- silicon-rich hydrogenated amorphous silicon nitride (SiN:H) with 13% H (modelled as Si52N56H16), reaction Si-H + H2 → Si-H + H2 of one molecule with one Si-H bond, at the bond with the lowest transition state found: rev-vdW-DF2 on r²SCAN+rVV10 geometries (remark: barely checked against measurements; the glass is a bond-switching model; probably about 0.2 eV too low, to judge by coupled cluster on molecules) barrier height from the molecule's lowest-energy configuration adjacent to the bond 1.95 eV
- selenium vacancy close to the a-Al2O3/ML-WSe2 interface, depth 1.6 Å in the WSe2 monolayer from interface 1, 3 W neighbours: r²SCAN+rVV10 (remark: one site in one model; shallow levels aren't counted; includes a wider rearrangement of the stack) stable charge state with the Fermi level at the VBM of monolayer WSe2 0.00 e, most stable charge state for E_F at the CBM of single-layer WSe2 -1 e
- Ti2AlN (P63/mmc), B migration by the interstitial mechanism, in the fastest direction, within the (001) plane: r²SCAN + harmonic transition-state theory (remark: not checked against measurements) log₁₀ D (D in m²/s) at 100 °C -22.1, log₁₀ D (D in m²/s) at 400 °C -15.2, log₁₀ D (D in m²/s) at 800 °C -12.0, diffusion activation energy Q (from the slope of the Arrhenius plot at 400 °C) 1.15 eV, log10 D_0 (D_0 in m²/s, T = 400 °C) -6.6
- WS2, recoiling W atom, 2H polytype, bonded to 6 S, 150-atom cell at 0 K, at r2SCAN+rVV10's lattice, kicked about 3° off [-1010], 38° from pointing at a bonded neighbour, on a line that passes 1.5 Å from the S atom 1.9 Å ahead: r²SCAN molecular dynamics (remark: not checked against measurements; may be off, as a trajectory didn't conserve energy well; from the kinematics of one head-on collision with a free atom) minimum hydrogen ion kinetic energy to reach the recoil threshold for any stable defect 1430 eV, minimum helium ion kinetic energy to reach the recoil threshold for any stable defect 373 eV, minimum boron ion kinetic energy to reach the recoil threshold for any stable defect 148 eV, minimum fluorine ion kinetic energy to reach the recoil threshold for any stable defect 91.6 eV, minimum argon ion kinetic energy to reach the recoil threshold for any stable defect 53.0 eV, minimum arsenic ion kinetic energy to reach the recoil threshold for any stable defect 37.8 eV
- initially unpassivated iridium (100) surface with oxygen adsorbed to an areal density of 20.4 atoms/nm², reaction O(g) → O(surface), surface unit cell of 1.18 nm²: RPBE//r²SCAN+rVV10 (remark: r2SCAN+rVV10 missed its lab check; a rebuilt layer, which a real surface needn't reach; r2SCAN+rVV10's magnetism here may be an artefact; this coverage is unstable against its neighbours, or a lower structure was missed) average ΔE of reaction over the coverage range from zero to the present coverage -3.76 eV
- monoclinic ZrO2 (P21/c), complex of carbon at the oxygen position and strontium at the zirconium position, charge 0, on the O site with 3 Zr at 2.05 to 2.16 Å, atom: Sr with 6 O at 2.29 to 2.56 Å and 1 C at 2.76 Å, part of the defect: r²SCAN net Bader charge on Sr in the ground state 1.59 e
- α-cristobalite SiO2(101) with 4.9 single silanols per nm², etch step (*O)3SiF + HF(g) + HF(g) → (*O)2SiF2 + *OH + HF(g) (HF breaking the Si-O back bond, with a second HF as the proton's relay), 1.63 nm² cell: transition-state theory on RPBE//r²SCAN+rVV10 (remark: r2SCAN+rVV10 missed its lab check on barriers) log10 k (k in s⁻¹) at 25 °C, starting from the adsorbed state -13.0, log10 k (k in s⁻¹) at 250 °C, starting from the adsorbed state -2.3, log10 k (k in s⁻¹) at 600 °C, starting from the adsorbed state 3.3
- wurtzite GaN alloyed with Mg and Ti at 16.7% and 16.7% of the cation sites, respectively, film orientation (0001), +2% biaxial strain, Ga32Mg8Ti8N48 simulation cell, one quasi-random structure: r²SCAN+rVV10 (remark: not checked against measurements) a lattice parameter 3.293 angstrom, unit-cell dimension along the c axis 5.095 angstrom
- cubic RuAl (Pm-3m), O atom adsorption on the (110) surface, bulk-terminated (5 4 -1) vicinal surface with [1-11] steps and 10.9 Å wide terraces, O in a step site with 10.3 Å of step per O, coordinated to 1 Al and 1 Ru of the step edge: GGA-PBEsol Δz above the unrelaxed step-edge atoms 1.01 angstrom, lateral position relative to the bulk-terminated step edge (lower-terrace side positive) 0.49 angstrom, minimum O-Al distance 1.78 angstrom
- monoclinic HfO2(001) between TaN(001) electrodes, Hf atom (bonded to 5 O at 1.99 to 2.25 Å and 1 Cl at 2.52 Å; bonded to the added Cl; 3.5 Å into the monoclinic HfO2(001) from the electrode's outer plane) at Cl on O's site (2.2 Å into the monoclinic HfO2(001) from the electrode's outer plane) in a stack: PBEsol ΔSCF on r²SCAN geometries (remark: atoms' shifts narrowly missed their lab check; one small model of the interface; the stack has a lower, rebuilt form; a final state screened by an electron from the metal, up to 1 eV under the poorly screened one; the oxide's binding energies are probably too high) Hf 4f core-level shift relative to the free HfF4 molecule (solid BE from E_F, molecular BE from E_vac) -8.42 eV
- fluorinated anatase TiO2(101) with 5.2 terminal and 5.2 bridging F per nm², etch step *TiF + *O + HF(g) + H2O(g) → *TiF-F + *O-H + H2O(g), where F is shared with Ti (HF splitting its H-F bond over TiF and O, with H2O as the proton's relay), at a site with one Ti that starts bonded to O at 1.86, O at 1.93, O at 1.93, O at 1.96, O at 2.00 and F at 1.98 Å, 1.16 nm² cell: rev-vdW-DF2//r²SCAN+rVV10 (remark: not checked against measurements; an adsorbed atom ends beneath the surface) energy of the separated products relative to the separated reactants for the best site found 0.45 eV
- Co(0001) (FM state) with Ta on one Co site 4.0 Å deep: BEEF-vdW on rescaled rev-vdW-DF2 geometries (remark: the same calculation in rev-vdW-DF2 missed its lab check on pure metals) substitution energy of Ta for Co relative to solid Ta and ferromagnetic bulk Co 0.15 eV
- tetragonal MoSi2(110) ∥ Ru(0001) coincidence interface with Cl on an Si site, ground-state site, 1 solute atom / 1.24 nm², 7:19 surface-cell match, in-plane rotation 4.2°, strain in Ru 1.6% and 1.3%: r²SCAN (remark: an idealized interface, with no sites tried inside the Ru) shortest Cl–Ru interatomic distance involving the solute 2.32 angstrom, shortest Cl–Mo interatomic distance involving the solute 2.56 angstrom, shortest Cl–Si interatomic distance involving the solute 2.76 angstrom, atoms-in-molecules (AIM) charge of the Cl solute atom -0.67 e, chlorine solute atomic volume from Voronoi analysis 14.6 Å³
- amorphous In-Ga-Zn oxide (In:Ga:Zn = 1:1:4), In atom (bonded to 7 O; to 6 O without the defect; 2.64 Å from the defect) at interstitial H (charge -1; as a hydroxyl; nearest metals Zn at 2.5 Å, In at 2.6 Å, Zn at 2.9 Å, In at 2.9 Å and Zn at 3.4 Å): r²SCAN (remark: such values missed their lab check, which had only other elements; a learned potential made the glass; metals trap two of the electrons, and in HSE06 such forms are almost never as stable as charge +1; includes a lasting rearrangement of the glass) ¹¹⁵In NMR quadrupolar coupling parameter C_Q 134 MHz, η_Q 0.57
- orthorhombic TiSi2 (Cmcm), vacancy-mediated migration of palladium, on the Si site, paired with a V_Si, axes a < c < b: r²SCAN (remark: not checked against measurements; activation energies built on it missed their lab check) barrier to migration parallel to the (010) plane 1.17 eV, upper bound on the migration barrier for three-dimensional diffusion 2.52 eV, energy of the highest solute–vacancy exchange transition state above the lowest-energy solute–vacancy pair 1.17 eV
- β-Ga2O3 (C2/m), S on O's site, charge +4, on the O site with 3 Ga at 1.84 to 1.94 Å, atom: O with 1 S at 1.58 Å and 1 Ga at 1.98 Å, 1.6 Å from the defect: r²SCAN (remark: metastable, as the same atoms form a lower defect) net Bader charge on O in the ground state -1.28 e, Δq_Bader(O) relative to the pristine bulk 0.02 e
- substrate-free ultrathin film of anatase-type TiO2 (parent space group I41/amd, (101) orientation, 6 cation layers), Ba-doped on Ti sites in a 2×1 cell, 1 Ba and 1 O vacancy per 39 Å² cell, bare, dopants in the middle layers: one-shot HSE06 on r²SCAN+rVV10 orbitals and geometries (remark: not checked against measurements; one-shot gaps come out too wide in this compound; the k-mesh can miss a band edge) electron affinity (E_vac − E_C), higher-E_vac face 4.50 eV, E_vac − E_CBM on the side where the vacuum level is lower 4.08 eV, calculated E_g (counting any surface states) 3.92 eV
- gas-phase fragmentation of WCl5(NiPr2)⁺ to Cl⁺ and neutral WCl4(NiPr2): ωB97M-V//ωB97X-D3(BJ) (remark: not checked against measurements; the ion is at best metastable) reaction energy for dissociation at 0 K 6.10 eV
- cubic AlN (F-43m), stretched along [111], otherwise unconstrained: RPBE (remark: not checked against measurements) engineering strain corresponding to the ideal tensile strength 13.8 %
- Si2CN4 (Aea2), interstitial B: r²SCAN with HSE06 band edges (remark: a lower state may be missing; a charge may not be stable; such peaks were too low in GaN) E_em (radiative h⁺ capture, initial charge 0) 1.14 eV
- diamond-cubic Ge, substitutional chromium dopant, experimental lattice constant, charge state 0, spin S = 1, near-Td point symmetry: DD-PBE0 on HSE06 geometries (remark: may be spin-contaminated) total chromium spin population 3.15 electrons, total germanium spin population -1.15 electrons
- one HF molecule on free-standing monolayer h-BN with a 13-atom hole (the three rings about one B) whose 9 rim atoms each carry one H: r²SCAN+rVV10 ΔE_ZPE from the free gas to the transition state for permeation 0.042 eV
- diamond cubic Si, interstitial platinum atom, total spin moment of 1 μB in the +1 charge state and 0 μB in the 0 charge state: DD-r²SCAN (remark: from an extrapolated curve; such values missed their lab check) E_rel (q = +1, from the q = 0 geometry) 0.08 eV, S (q = +1, from the q = 0 geometry) 3.1
- vacancy-compensated Gd-doped Hf0.75Zr0.25O2 (monoclinic, P21/c) with 12.5% Gd on cation sites and 3.12% vacancies on O sites, fully relaxed, single Hf21Zr7Gd4O62 SQS: HSE06 on r²SCAN+rVV10 geometries (remark: not checked against measurements; 4f levels left out) calculated E_g (counting any defect levels) 5.18 eV